First-principles data

crystal; system; theory; unrelaxed defect formation energy [eV]; total magnetic moment change ΔM [μ_B]
ilmenite-type O3SnZn; neutral vacant Zn site, Zn-rich limit; r2SCAN; 7.61; 2